Calculated properties

| formula | symmetry | system | method | remark | result |
|---|---|---|---|---|---|
| aqueous cleavage of the Si-N bond of Si(OSi(OH)3)(OH)2-NHSiH3 (a cluster model of nitride with silica on it) by H2F3⁻ | - | extra explicit waters: 3, etchant: 1 M, mechanism: associative | r2SCAN-D4/SMD//B3LYP-D4 | this method missed its lab check; the change with temperature is unreliable; ωB97M-V's Si-N barriers are far below those from measured etch rates | log10 of the Eyring rate per bond in s⁻¹ (80 °C, 1 mol/L of etchant) 7.7 |
| aqueous oxidation of the Si-H bond of SiH₂(NH₂)-H (a cluster model of hydrogen-rich nitride or polysilazane) by HO₂⁻ | - | reactants plus 3 explicit H2O, etchant conc. 1 M, multistep oxidative route | ωB97M-V/SMD//B3LYP-D4 | this method missed its lab check; probably overstates the barrier, as another protonated group would leave first; probably too high, as this functional overestimates saddles with a long O-O bond | Gibbs energy barrier at 25 °C (largest rise from the reactants or any minimum reached first) 73.8 kJ/mol; log10 of the Eyring rate per bond in s⁻¹ (25 °C, 1 mol/L of etchant) -0.1; log10 of the second-order Eyring rate constant per bond in L mol⁻¹ s⁻¹ (25 °C, dilute limit) 3.7 |
| tetragonal Si2 W1 | I4/mmm | Sᵢ, ground-state configuration, S adjacent to 6 Si and 2 W, S₂ gas as the S reservoir | r2SCAN meta-GGA | not checked against measurements | solution energy (without zero-point energy) 6.58 eV; solution energy (with zero-point energy) 6.65 eV |
| wurtzite AlN with Zn on 16.7% of the cation sites and Ti on 16.7% of the cation sites | - | (0001) film at -2% biaxial strain, one quasi-random Al32Zn8Ti8N48 cell, uniform polarization reversal through the layered hexagonal structure | r2SCAN+rVV10 | this method missed its lab check; real films switch at far lower fields | intrinsic coercive field from the path's steepest slope (forward) 38.6 MV/cm; intrinsic coercive field from the path's steepest slope (backward) 37.2 MV/cm |
| 4H-SiC | - | Sc_{Si}-Oᵢ complex, 4H polytype, charge +1, C1 but nearly Cs symmetry, local vibrational mode: the 2nd highest of 2, mostly of atoms other than the defect's O | RPBE at r2SCAN's lattice | the ground state's spin is unsure; may lie within the host's longitudinal optical band | harmonic wavenumber 952 cm-1 |
| displacement of 2 H₂O from [Pb(H₂O)₆]²⁺ by Br⁻ to yield [PbBr(H₂O)₄]⁺ in water | - | - | r2SCAN-D4/SMD//B3LYP-D4 with no outer waters | the same calculation in ωB97M-V/SMD missed its lab check; the method's mean absolute error on like measurements is 10.1 log units | log10 of the binding constant at 25 °C 7.9 |
| TiN(100) (clean surface) | - | W atom (in F5W; bonded to 5 F, and to N of the surface) of the adsorbed product of the step WF6 → WF5* + F*, coverage = 0.86/nm2 | r2SCAN ΔSCF on r2SCAN+rVV10 geometries | not checked against measurements; the program warned about the relaxation's electronic state; the product may have lower forms; about the mean of a spin-split line; less sure for a transition metal in a compound | core-level W 4f7/2 binding-energy shift (relative to W bonded to 6 F in gaseous WF6, after adding the adsorbate-free surface's work function) -10.31 eV; initial-state part of the W 4f7/2 shift (relative to W bonded to 6 F in gaseous WF6, after adding the adsorbate-free surface's work function) -5.95 eV; final-state (screening) part of the W 4f7/2 shift (relative to W bonded to 6 F in gaseous WF6, after adding the adsorbate-free surface's work function) -4.36 eV |
| In₂O₃ in the amorphous phase | - | In atom (bonded to 6 O; 3.67 Å from the defect) at interstitial H (charge -1; as H on metal; nearest metals In at 1.7 Å, In at 2.2 Å, In at 2.6 Å, In at 2.8 Å and In at 2.9 Å) | HSE06 on r2SCAN geometries | such values missed their lab check, which had only other elements; a learned potential made the glass; usually not the lowest form at this charge | quadrupole coupling C_Q of ¹¹⁵In 119 MHz |
| the reaction CHCHC(C)CHCH* → CHCHCCHCH* + C* on Si-terminated HfSi(210) (axes b < c < a) | - | - | optB88-vdW//rev-vdW-DF2 | not checked against measurements; the surface itself rearranges | reaction energy (each species adsorbed separately) 0.07 eV |
| SiO₂(101) surface (α-cristobalite) bearing 4.9 OH/nm² as single silanols | - | reaction O-Cu(dmap)* + H2O → O-Cu(OH)* + Hdmap (co-reactant's ligand exchange; following O-H* + Cu(dmap)2 → O-Cu(dmap)* + Hdmap; the grafted Cu is bonded to one O and one OH of the surface; dmap = 1-dimethylamino-2-propoxo), 1.63 nm² surface cell | transition-state theory on HSE06-D3(BJ)//r2SCAN+rVV10 with a CCSD(T) cluster correction | r2SCAN+rVV10 missed its lab check on barriers; the products lie above the transition state; the reference surface relaxed to a lower form | log10 of the rate of crossing the barrier in s⁻¹ (from the gas at 1 Torr, per free site, 100 °C) -2.5; log10 of the rate of crossing the barrier in s⁻¹ (from the gas at 1 Torr, per free site, 200 °C) -1.6; log10 of the rate of crossing the barrier in s⁻¹ (from the gas at 1 Torr, per free site, 300 °C) -1.0; log10 of the rate of crossing the barrier in s⁻¹ (from the gas at 1 Torr, per free site, 400 °C) -0.5; log10 of the rate constant of crossing the barrier in s⁻¹ (from the adsorbed state, 100 °C) 0.0; log10 of the rate constant of crossing the barrier in s⁻¹ (from the adsorbed state, 200 °C) 2.7 |
| Hf1 O4 Zr1 | Pc | Sc_{Hf}-V_{O} complex, polar orthorhombic phase, Hf and Zr in alternate (001) planes, charge 0, spin 1/2, on the O site with 2 Hf and 1 Zr at a mean 2.11 Å, about C1 symmetry, nucleus: Zr with 7 O at 2.04 to 2.28 Å, 3.54 Å from the atom with the most spin | PBEsol on HSE06 geometries | the isotropic part is numerically unsure by about 3 MHz; the isotropic part lacks core polarization | isotropic ⁹¹Zr hyperfine coupling a -12.8 MHz |
| nitrogen-vacancy–sulfur complex near the interface of Si₃N₄-capped polar GaN | - | 1.4 Å into the GaN from its (0001) gallium-face interface with Si₃N₄ (interface 1) | HISS | one site in one model; shallow levels aren't counted | stable charge across the gap of GaN 1 e |
| Ti-substituted Pca2₁ HfO₂, 6.25% of cation sites | - | (111) film, εxx = εyy = -2%, single SQS cell (Hf₃₀Ti₂O₆₄) | r2SCAN+rVV10 | not checked against measurements | theoretical band gap (counting any defect levels) 3.44 eV |
| amorphous oxide of In and Ga in the atomic ratio 1:1 | - | Ga atom (neighbours O at 1.83, 1.85 and 1.86 Å; H at 1.64 Å; nearest metal In at 3.17 Å; 1.64 Å from the defect) at an O vacancy holding one H (charge -1; as H on metal; the missing O was bonded to 1 In and 2 Ga; nearest metals Ga at 1.7 Å, In at 2.0 Å, Ga at 3.0 Å, Ga at 3.5 Å and Ga at 3.5 Å) | r2SCAN meta-GGA | not checked against measurements; a learned potential made the glass; it may ionize in a larger cell; metals trap two of the electrons, and in HSE06 such forms are almost never as stable as charge +1; includes a lasting rearrangement of the glass; without the cell's charged background, about 0.2 eV higher per unit of positive charge; with the core hole its sign may differ | initial-state Ga 1s binding-energy shift (relative to its element's mean in the defect-free film) 0.84 eV; initial-state Ga 1s binding-energy shift (relative to the same atom without the defect) 0.90 eV |
| amorphous InGaZnO_x (In/Ga/Zn molar ratio 1/2/1) | - | O atom (bonded to 1 Ga and 2 Zn; to 1 In, 1 Ga and 1 Zn without the defect; 3.05 Å from the defect) at an O vacancy (charge +2; the missing O was bonded to 1 In, 1 Ga and 1 Zn; nearest metals Ga at 1.9 Å, Zn at 2.1 Å, In at 3.0 Å, In at 3.1 Å and In at 3.4 Å) | LAK on r2SCAN geometries | such values missed their lab check; a learned potential made the glass; the structure isn't a minimum in HSE06; includes a lasting rearrangement of the glass | quadrupole coupling C_Q of ¹⁷O 4.06 MHz |
| Hf1 O2 | - | O recoil, m-phase (baddeleyite, a < b < c, β = 99°), PKA coordinated by 3 Hf, 192 atoms, T = 0 K, recoil along [-0.48 0.21 1] at 46° to a bonded-neighbour direction, passing 1.1 Å from the O atom 2.5 Å downrange, one trajectory, E_PKA = 88.7 eV | r2SCAN molecular dynamics | the pseudopotentials are a few % off in the closest collision | potential energy over the perfect crystal's (at 27.49 fs) 54.35 eV; potential energy over the perfect crystal's (at 41.47 fs) 32.74 eV; potential energy over the perfect crystal's (at 61.79 fs) 42.77 eV; potential energy over the perfect crystal's (at 92.92 fs) 59.32 eV; potential energy over the perfect crystal's (at 138.65 fs) 53.69 eV; potential energy over the perfect crystal's (at 207.67 fs) 42.59 eV |